crystal; space group; system; method; remark; result
Ta diffusion along the (10-11)[1-210] symmetric tilt grain boundary in hcp Ru; -; -; r²SCAN; this method missed its lab check; energy of the segregated solute minus that at its most stable site in bulk Ru -0.37 eV
ionizing collision of an electron with a free AlOF molecule producing AlF + O⁺ + 2e; -; -; CCSD(T)//ωB97X-D3(BJ); not checked against measurements; thermochemical threshold at 0 K 17.65 eV
vacuum-separated Hf0.5Zr0.5O2 (001) slab containing 6 cation planes and constructed from the non-centrosymmetric orthorhombic structure (space group Pca2_1); -; polar axis: c, cation order: alternating Hf/Zr planes, substitution: 2 Cl for one O, substitutions per face: 1 per 26 Å² cell, face labels: by as-cut polarization; one-shot HSE06 on r2SCAN+rVV10 orbitals and geometries; "not checked against measurements; the film left that phase as it relaxed, and what it became depends on the search; the k-mesh can miss a band edge"; "ionization potential of the positively poled surface 8.21 eV; ionization energy of the negative polar surface 8.29 eV; electron affinity of the positive polar surface 3.81 eV; electron affinity χ of the negatively poled surface 3.88 eV; computed bandgap energy (counting any surface states) 4.4 eV"
bare (111) face of copper; -; "reaction Ru(tmm)(CO)3 → Ru(CO)3* + tmm* (Ru(tmm)(CO)3 = tricarbonyl(trimethylenemethane)ruthenium) at a full inhibitor layer of CF3COOH (bound by CF3COOH → C2O2F3* + ½ H2; 6.1 per nm²), 1.48 nm² surface unit cell, gas-phase pressure of 10 Pa"; transition-state theory on rev-vdW-DF2//r2SCAN+rVV10; "not checked against measurements; a surface atom is drawn up, over an unknown barrier; from a constrained structure, not a true saddle; with estimated vibrations"; log10 of the rate constant from the adsorbed state in s⁻¹ at 250 °C -18.5
1L MoS2 covered by amorphous Al2O3; -; "O atom (bonded to 2 Al at 1.68 to 1.72 Å with an angle of 119°; 3.1 Å from the defect's centre; 2.1 Å into the amorphous Al2O3 from the interface) at an O dangling bond (backed by two Al) with added H (charge 0; 1.7 Å into the amorphous Al2O3 from the interface) in a stack"; r2SCAN ΔSCF on HSE06+D3(BJ) geometries; "atoms' shifts narrowly missed their lab check; one small model of the interface; includes a wider rearrangement of the stack"; change in the same atom's O 1s binding energy on introducing the defect -2.06 eV
gaseous GaMe3(NCMe); -; name: (acetonitrile)trimethylgallium; ωB97M-V without VV10//ωB97X-D3(BJ); not checked against measurements; mean electronic polarisability at zero frequency 15.1 Å3
gas-phase ligand exchange between MoCl5 and BH3 to form MoHCl4 and BH2Cl; -; -; r2SCAN-D4//ωB97X-D3(BJ); not checked against measurements; transition-state enthalpy at 298 K (relative to the separated reactants, doublet path, step 2 of 2) -34.1 kJ/mol
the reactant complex of the gas-phase abstraction Si(CH3)3(N(CH3)2) + OH → Si(CH2)(CH3)2(N(CH3)2) + H2O; -; doublet; ωB97M-V//ωB97X-D3(BJ); not checked against measurements; relative enthalpy at 298 K (vs. separated reactants) -33.4 kJ mol⁻¹
HNMe2 adsorbed on hydroxylated α-Al2O3(0001), with 15.3 bridging OH per nm²; -; coverage 0.73 per nm², intact; r2SCAN+rVV10; -; minimum H-bond length, surface O-H···N (H···acceptor distance) 1.89 Å
product complex (PC) for Rh(CH2CHCH2)(CO)2 + CH3OH → Rh(CH3O)(CO)2 + CH3CHCH2 (protolysis, gas phase); -; S = 0; ωB97X-D3(BJ); -; "S_rel (298 K, 1 bar, separated reactants as zero) -150.3 J/(mol K); overall charge on the first reactant's atoms by Hirshfeld (stockholder) partitioning 0.28 e"
211 MAX phase AlTi2C; -; DFT-r2SCAN optimised crystal structure; LAK + Boltzmann transport with a constant mean free path; "the same calculation in r2SCAN missed its lab check; so anisotropic that a polycrystal's value can lie far from the mean"; "apparent carrier concentration from the magnitude of the mean Hall coefficient at 295 K 4.59 ×10²² cm⁻³; Hall mobility μH at 295 K per nanometer of mean free path 0.832 cm2/V·s"
H added to a Zn vacancy near the interface of amorphous HfO2 on amorphous InGaZn4O7; -; 2.2 Å into the a-InGaZn4O7 from interface 1; TASK; "one site in one model; a metastable level in HSE06; the glass itself may hold the carrier; the passivant doesn't stay bonded at the defect; the defect moves or rebonds away from this site; includes a wider rearrangement of the stack; the same calculation in HSE06 missed its lab check"; +2/+1 CTL referenced to the VBM of amorphous InGaZn4O7 0.42 eV
wet-chemical oxidation by aqueous HO2⁻ of the Si-H bond in SiHF2-H; -; 1 M etchant, +3 explicit H2O, multi-step oxidation; r2SCAN-D4/SMD//B3LYP-D4; this method missed its lab check; "complexation free energy at 25 °C (reactant complex minus separated reactants) 19.4 kJ mol⁻¹; relative Gibbs energy of intermediate 1 (adduct, 25 °C, separated reactants = 0) -53.1 kJ mol⁻¹; ΔG of the second intermediate vs. separated reactants (adduct, 25 °C) 2.0 kJ mol⁻¹; Gibbs energy of the third transition state relative to the separated reactants (Si-O forms and Si-O breaks, 25 °C) 24.9 kJ/mol; G(INT3, adduct) − G(separated reactants) at 25 °C -0.5 kJ mol⁻¹; G_rel of the 4th TS (4 hydrogen transfers, 25 °C, zero at separated reactants) 3.4 kJ mol⁻¹"
a-InGaZnO (In:Ga:Zn = 3:2:1); -; "In atom (neighbours O at 2.13, 2.16, 2.20, 2.21, 2.23 and 2.36 Å; nearest metal Ga at 3.16 Å; 2.63 Å from the defect) at interstitial H (charge 0; as H on metal; nearest metals Ga at 1.9 Å, In at 2.4 Å, In at 2.5 Å, In at 2.6 Å and Ga at 2.9 Å)"; LAK on r2SCAN geometries; "a learned potential made the glass; the isotropic part lacks core polarization; this form is never the stable one in HSE06"; "¹¹⁵In isotropic hyperfine coupling constant -38.4 MHz; ¹¹⁵In hyperfine interaction along the principal axis of weakest coupling -36.0 MHz; principal ¹¹⁵In hyperfine coupling constant of intermediate magnitude -38.0 MHz; strongest principal hyperfine coupling to the indium-115 nucleus -41.1 MHz"
bare (110) face of molybdenum; -; "MoOCl4 adsorbed on a full inhibitor layer of acetylacetone (enol) (bound by Hacac → C5H7O2* + ½ H2; 3.3 per nm²), less one molecule per cell,, 1.54 nm² surface unit cell, gas-phase pressure of 10 Pa"; transition-state theory on optB88-vdW//r2SCAN+rVV10; "not checked against measurements; with estimated vibrations"; log10 θeq of the intact molecule at 400 °C, neglecting reactions 0.0
polar Pca2₁ phase of Hf0.5Zr0.5O2 with 6.25 cat.% Ge; -; lattice-matched to the polar phase's (111) plane under -2% biaxial strain, own minimum-energy orientation, cation disorder from a single Hf15Zr15Ge2O64 SQS; r2SCAN+rVV10; not checked against measurements; "minimum pseudocubic lattice parameter 4.980 Å; bpc (apc ≤ bpc ≤ cpc) 5.018 Å; longest pseudocubic lattice parameter 5.239 Å"
step in which adsorbed CH3N(C)CH2CNCH and adsorbed O react to give adsorbed CH3N(C)CH2CNC and adsorbed OH on Ni(111); -; -; r2SCAN+rVV10//rev-vdW-DF2; not checked against measurements; ΔrE for separately adsorbed species -0.16 eV
amorphous HfO2 film surface carrying 6.7 fluorine atoms per nm²; -; reaction Hf(C2H5)4* → Hf vacancy + Hf(C2H5)4(g) at a top Hf atom (originally bonded to 5 F and 1 O), cell area 1.19 nm²; r2SCAN+rVV10; "not checked against measurements; a state may be metastable; one patch of a glass that a learned potential made; the surface is metastable, as it has a lower form"; desorption energy of the volatile etch product 3.08 eV
AlH2F/Ir(111); -; -; r2SCAN+rVV10//rev-vdW-DF2; "the same calculation in rev-vdW-DF2 missed its lab check; a bond is so stretched that an adsorbate may be little more than its pieces"; "adsorption energy (negative values indicate binding) -4.71 eV; energy of formation from Al(s), HF(g) and H2(g) -5.03 eV"
gas-phase electron-impact dissociative ionization e + SiF2BrI → SiF2I⁺ + Br + 2e; -; -; PBE0-D3(BJ)//ωB97X-D3(BJ); not checked against measurements; thermochemical threshold at 0 K 12.16 eV
amorphous indium gallium oxide with an atomic In:Ga ratio of 3:1; -; "O atom (bonded to 4 In; 3.20 Å from the defect) at an O vacancy (charge 0; the missing O was bonded to 3 In and 1 Ga; nearest metals In at 1.9 Å, In at 2.2 Å, In at 2.5 Å, Ga at 3.1 Å and Ga at 3.5 Å)"; r²SCAN; "not checked against measurements; a learned potential made the glass; it may ionize in a larger cell; includes a lasting rearrangement of the glass; with the core hole its sign may differ"; "ΔEB(O 1s, initial state) with respect to the pristine-film O average 0.03 eV; change in the atom's initial-state O 1s binding energy on introducing the defect -0.17 eV"
InP; F-43m; under uniaxial tension along [100], all other stress components relaxed; r²SCAN; -; "volumetric strain at a tensile strain of 1% 0.3 %; volumetric strain at a tensile strain of 2.5% 0.7 %; volumetric strain at a tensile strain of 5% 1.5 %; volumetric strain at a tensile strain of 7.5% 2.4 %; volumetric strain at a tensile strain of 10% 3.3 %; volumetric strain at a tensile strain of 12.5% 4.4 %"
bare β-Ga2O3(010); -; top Ga atom (originally bonded to 3 O) carrying 3 OCH3 (the surface has 3 H on its O atoms), 1.37 nm² cell; r2SCAN+rVV10; the surface is metastable, as it has a lower form; "Bader charge on Ga 2.00 e; total ligand charge from Bader analysis -2.02 e; Ga atom outward displacement 0.57 Å; minimum Ga-surface bond length 1.86 Å; number of remaining Ga–surface bonds 2"
rs-Ga0.75Sc0.25N with 25 cation% Al; -; no applied stress, one SQS realization with cell contents Ga24Sc12Al12N48; r²SCAN; the same calculation in r2SCAN+rVV10 missed its lab check; energy relative to the wurtzite phase 434.3 meV per formula unit
(001)Si/Si3N4 structure; -; "Si atom (bonded to 2 N at 1.65 to 1.77 Å and 2 Si at 2.38 to 2.40 Å; 1.6 Å from the defect's centre; 1.0 Å into the Si from the interface) at an N dangling bond (backed by two Si) (charge -1; 0.3 Å into the amorphous Si3N4 from the interface) in a stack"; PBEsol ΔSCF on HSE06 geometries; "atoms' shifts narrowly missed their lab check; one small model of the interface; the frozen core made Si's shifts 12% too large in test molecules"; "ΔBE(Si 2p) vs. the interior mean of defect-free Si 0.28 eV; initial-state contribution to the Si 2p core-level shift relative to the mean line position inside the defect-free Si -0.25 eV; final-state contribution to the Si 2p core-level shift relative to the mean line inside defect-free Si 0.53 eV"
the gas-phase dissociative electron attachment e⁻ + GaH(OH2) → Ga(OH2)⁻ (as loosely held pieces) + H; -; -; ωB97M-V//ωB97X-D3(BJ); not checked against measurements; thermochemical threshold at 0 K 2.52 eV
oxygen vacancy near the a-Al2O3/a-InGaZnO4 interface; -; 6.6 Å into the a-InGaZnO4 from interface 2; r²SCAN; "one site in one model; one charge is only metastable; the glass itself may hold the carrier; includes a wider rearrangement of the stack; a lower structure may be missing; the same calculation in HSE06 missed its lab check"; "+2/+1 CTL referenced to the VBM of amorphous InGaZnO4 1.97 eV; +2/0 CTL referenced to the VBM of amorphous InGaZnO4 1.68 eV"
a-InGaZnO4 (low density, 5.53 g/cc); -; "O atom (neighbours Zn at 1.88 Å (which has 3 O), Ga at 1.89 Å (4 O), Zn at 2.07 Å (4 O), Zn at 2.09 Å (4 O); 2.21 Å from the defect) at an O vacancy (charge +2; the missing O was bonded to 2 Ga and 3 Zn; nearest metals Zn at 2.1 Å, Ga at 2.2 Å, Zn at 2.4 Å, Zn at 2.4 Å and Ga at 2.8 Å), broadened by 1 eV, energy scale aligned to the experimental peak of ZnO"; r2SCAN with half a core hole; "such values missed their lab check; a learned potential made the glass; includes a lasting rearrangement of the glass"; "O K-edge onset energy (σ = 0.25 Mb) 532.74 eV; centroid energy of the O K-edge absorption spectrum between 528 and 548 eV 538.99 eV; E_peak of the O K-edge absorption (single peak) 535.1 eV"
clean Si0.75Ge0.25(001)-(2×1) surface of a layer commensurate with the silicon lattice (−1.0% in-plane strain); -; reaction SiH3CH3(g) → SiH2CH3* + H* (dissociative adsorption) at the two atoms of one dimer (bare Si and bare Si), surface supercell of 2.36 nm²; r2SCAN+rVV10; "not checked against measurements; one random arrangement of the alloy"; "adsorption energy before reaction, E(adsorbed) − E(separated) -0.67 eV; energy of reaction, from isolated reactants to product -2.28 eV"
Si; -; As interstitial (As_i), defect charge +1, conc. 1E20 cm-3, temp. 300 K, relaxation-time approx., w/o free-carrier scattering; r2SCAN + T-matrix and Boltzmann transport; this method missed its lab check on dopants that give free carriers; "phonon frequency at 50% cumulative lattice thermal conductivity 1.1 THz; phonon mean free path ℓ at which the normalised accumulated κ is 50% 1700 nm"
W substituting for Ga, with H added, near the a-HfO2/a-InGa3Zn2O8 interface; -; 1.5 Å into the a-InGa3Zn2O8 from interface 1; HSE06; one site in one model; net magnetic moment (spin only) in charge state +2 0.00 μ_B
ZrO2:Sb (Pca2₁, 6.25% cation-site substitution, 1.56% of O sites vacant for charge balance); -; at zero stress, single quasirandom Zr30Sb2O63 supercell without domain walls, tensor axes: 1 long axis, 3 along P (P = 0 in fluorite); PBEsol; not checked against measurements; "elastic constant C11 336 GPa; elastic constant C22 340 GPa; elastic constant C33 336 GPa; elastic constant C23 115 GPa; elastic constant C13 105 GPa; elastic constant C12 135 GPa"